Calculated properties

We ran transition-state theory on optB88-vdW//r2SCAN+rVV10 on the reaction Mo(CO)6 → Mo(CO)5* + CO* at a full inhibitor layer of thiophene (bound by thiophene → C4H3S* + ½ H2; 3.9 per nm²), less one molecule per cell, on bare TiN(100) (1.78 nm² cell, gas at 10 Pa) (remark: not checked against measurements; other bonds change too; the inhibitors move aside, over an unknown barrier; with estimated vibrations) and found that its log10 of the reverse rate constant in s⁻¹ at 250 °C is 5.0.
We ran transition-state theory on rev-vdW-DF2//r2SCAN+rVV10 on the reaction Cu(dmap)2 → C10H23CuN2O2* + H* (by C-H scission; Cu(dmap)2 = bis(1-dimethylamino-2-propoxo)copper) on clean ruthenium (0001) surface (1.57 nm² supercell, gas pressure 10 Pa) (remark: this method missed its lab check on sticking probabilities; other bonds change too) and found that its log10 of the reverse rate constant in s⁻¹ at 250 °C is 2.7 and its log10 of the reactive sticking coefficient at 250 °C is 0.0.
When the reaction [C2H3O2]* + WF6 → F* + [C2H3O2]WF5* at a full inhibitor layer of acetic acid (bound by AcOH → C2H3O2* + ½ H2; 7.4 per nm²), less one molecule per cell, on clean tungsten (110) surface (lateral cell area: 1.48 nm²) is calculated with r2SCAN+rVV10 (remark: not checked against measurements), the ΔE, separated reactants → adsorbed products is -0.14 eV.
We ran r2SCAN+rVV10 on the reaction O-H* + Ru(tmm)(CO)3 → O-Ru(CO)3(tmm·H)* (Ru(tmm)(CO)3 = tricarbonyl(trimethylenemethane)ruthenium) at a full inhibitor layer of benzoic acid (bound by PhCOOH + OH* → C7H5O2* + H2O; 3.4 per nm²), less one molecule per cell, on amorphous SiO2 film surface with an areal OH density of 4.1/nm² (lateral cell area: 1.45 nm²) (remark: one patch of a glass that a learned potential made; the slab has a lower form) and found that its atoms-in-molecules (AIM) charge of the reacting O atom at the transition state is -1.52 e, its atoms-in-molecules (AIM) charge of the reacting H atom at the transition state is 0.25 e, its atoms-in-molecules (AIM) charge of the reacting Ru atom at the transition state is 0.98 e and its atoms-in-molecules (AIM) charge of the reacting C atom at the transition state is -0.19 e.
When the reaction [C6H6N]H* + Ru(EtCp)2 → [C6H6N]Ru(EtCp)* + EtCpH (Ru(EtCp)2 = bis(ethylcyclopentadienyl)ruthenium) at a full inhibitor layer of aniline (bound by aniline → aniline*; 3.3 per nm²) on a-HfO2 with 6.7 F/nm² (lateral cell area: 1.19 nm²) is calculated with rev-vdW-DF2//r2SCAN+rVV10 (remark: not checked against measurements; a higher saddle may lie on the way; a spectator ligand has slipped on or left its metal; one patch of a glass that a learned potential made; the slab has a lower form), the ETS − E(separated reactants) is 3.57 eV and the activation barrier from the adsorbed state is 4.32 eV.
We ran rev-vdW-DF2//r2SCAN+rVV10 on the reaction Ru(C6H6)(chd) → C12H13Ru* + H* (by C-H scission; Ru(C6H6)(chd) = (benzene)(1,3-cyclohexadiene)ruthenium) at a full inhibitor layer of butanethiol (bound by BuSH → C4H9S* + ½ H2; 6.1 per nm²) on bare Cu(111) (1.48 nm² cell) (remark: not checked against measurements; a surface atom is drawn up, over an unknown barrier; from a constrained structure, not a true saddle) and found that its ETS − E(separated reactants) is 4.23 eV, its activation barrier from the adsorbed state is 4.58 eV and its change in transition-state energy on inhibition, inhibited minus uninhibited, most favourable site on each surface is 3.92 eV.